DFT results

Calculations on intermetallic AgSn$_{4}$ [P$\bar{6}$m2] with r²SCAN (remark: doubtful) yield a density of states within about 0.2 eV of the Fermi level of 0.393 states/eV per atom.

In the lab, unstrained Co2MnSi (Heusler, Fm-3m) shows an ordered moment of 3.57 μB (for Mn). Calculations on Heusler Co$_{2}$MnSi [Fm$\bar{3}$m] (+6.75% shear strain between [110] and [001]) with GGA-PBEsol yield a density of states within about 0.2 eV of the Fermi level of 0.302 states/eV per atom, a mean Fermi velocity of 5.172 10⁵ m/s, a spin polarisation near the Fermi level of 95.33 %, a largest spin moment on one atom of 2.934 μB, an energy relative to the unstrained cell of 24.53 meV/atom and a shear stress of 10.89 GPa.

Calculations on the tantalum niobium tungsten carbide Ta$_{2}$Nb$_{2}$WC$_{5}$ [R$\bar{3}$m] (-1% biaxial strain in the (0001) plane) with r²SCAN (remark: doubtful: the k-mesh, or the interpolation on it, may be too coarse) yield a density of states within about 0.2 eV of the Fermi level of 0.355 states/eV per atom.

Calculations on the cobalt niobium sulfide CoNbS$_{4}$ [P$\bar{6}$m2] with DFT-LDA yield a density of states within about 0.2 eV of the Fermi level of 0.763 states/eV per atom.

With PBEsol+SOC, we obtain for Ag2In [P63/mmc] (at 10 GPa) a density of states within about 0.2 eV of the Fermi level of 0.194 states/eV per atom.

With LAK, we obtain for γ-Cu3Sn [Fm-3m] a density of states within about 0.2 eV of the Fermi level of 0.198 states/eV per atom and a mean Fermi velocity of 13.03 10⁵ m/s.

Calculations on CoNiSi2 [Pmn21] with RPBE yield a density of states within about 0.2 eV of the Fermi level of 0.355 states/eV per atom.

With DFT-LDA, we obtain for the barium hafnium rhenium oxide Ba$_{2}$HfReO$_{6}$ [P4/mmm] a density of states within about 0.2 eV of the Fermi level of 0.260 states/eV per atom.

Calculations on HTiS2 [Cmcm] with DFT-LDA yield a density of states within about 0.2 eV of the Fermi level of 0.367 states/eV per atom.

Calculations on MnMo [Pm-3m] with GGA-PBE yield a density of states within about 0.2 eV of the Fermi level of 1.511 states/eV per atom and a mean Fermi velocity of 3.327 10⁵ m/s.

Calculations on δ-Pd$_{2}$Al$_{3}$ with GGA-PBEsol yield a density of states within about 0.2 eV of the Fermi level of 0.236 states/eV per atom.

Calculations on Cd3Se2Te [P-3m1] with PBE+D3(BJ) yield a density of states within about 0.2 eV of the Fermi level of 0.229 states/eV per atom, a shear modulus (Hill average) of 27.89 GPa, a Young's modulus (Hill average) of 72.75 GPa, an elastic constant C11 of 96.25 GPa, an elastic constant C12 of 42.51 GPa and an elastic constant C13 of 46.70 GPa.

With revTPSS, we obtain for C15 CaPd$_{2}$ [Fd$\bar{3}$m] (at 8 GPa) a density of states within about 0.2 eV of the Fermi level of 0.565 states/eV per atom.

Calculations on the cesium scandium bromide CsScBr$_{3}$ [P6$_{3}$/mmc] with GGA-PBE yield a density of states within about 0.2 eV of the Fermi level of 0.439 states/eV per atom.

With GGA-PBEsol, we obtain for the zirconium titanium nitride ZrTiN$_{2}$ [P4/mmm] a density of states within about 0.2 eV of the Fermi level of 0.412 states/eV per atom, a mean Fermi velocity of 7.320 10⁵ m/s, a shear modulus (Hill average) of 176.7 GPa, a Young's modulus (Hill average) of 436.9 GPa, an elastic constant C11 of 497.5 GPa and an elastic constant C12 of 206.5 GPa.

With GGA-PBE, we obtain for zinc blende FeN (+1.2% biaxial strain in the (001) plane) a density of states within about 0.2 eV of the Fermi level of 0.677 states/eV per atom, a mean Fermi velocity of 3.514 10⁵ m/s, an energy relative to the unstrained cell of 2.039 meV/atom and a mean in-plane stress, positive in tension of 2.893 GPa.

With GGA-PBE, we obtain for Ni3Pd3Sb2 [I-4m2] (remark: doubtful) a density of states within about 0.2 eV of the Fermi level of 0.543 states/eV per atom.

Calculations on Au3Cu3Sn2 [Amm2] (+3% uniaxial strain along [100]) with DFT-LDA yield a density of states within about 0.2 eV of the Fermi level of 0.269 states/eV per atom.

With DFT-LDA, we obtain for intermetallic RhCo$_{3}$ [P2$_{1}$/m] (-1.5% biaxial strain in the (100) plane) a density of states within about 0.2 eV of the Fermi level of 1.323 states/eV per atom, a spin polarisation near the Fermi level of 6.41 %, a largest spin moment on one atom of 1.458 μB, an energy relative to the unstrained cell of 6.789 meV/atom and a mean in-plane stress, positive in tension of -6.664 GPa.

With GGA-PBE, we obtain for the barium titanium niobium oxide Ba$_{2}$TiNbO$_{6}$ [P4/mmm] (-2% biaxial strain in the (001) plane) a density of states within about 0.2 eV of the Fermi level of 0.205 states/eV per atom, an energy relative to the unstrained cell of 12.57 meV/atom and a mean in-plane stress, positive in tension of -7.533 GPa.

With WC, we obtain for HfCoGe$_{2}$Si$_{2}$ [R3m] a density of states within about 0.2 eV of the Fermi level of 0.287 states/eV per atom.

Calculations on rutile VO2 [P42/mnm] (+1.6% biaxial strain in the (100) plane) with GGA-PBEsol yield a density of states within about 0.2 eV of the Fermi level of 0.518 states/eV per atom, a spin polarisation near the Fermi level of 92.72 %, a largest spin moment on one atom of 1.035 μB, an energy relative to the unstrained cell of 4.494 meV/atom and a mean in-plane stress, positive in tension of 4.937 GPa.

Calculations on intermetallic PdAu$_{6}$AgIn$_{2}$ [P3m1] with r2SCAN+SOC (remark: doubtful) yield a density of states within about 0.2 eV of the Fermi level of 0.332 states/eV per atom.

Calculations on the niobium vanadium nitride NbVN$_{2}$ [P3m1] (+1% biaxial strain in the (0001) plane) with GGA-PBE yield a density of states within about 0.2 eV of the Fermi level of 0.416 states/eV per atom, an energy relative to the unstrained cell of 3.745 meV/atom and a mean in-plane stress, positive in tension of 6.203 GPa.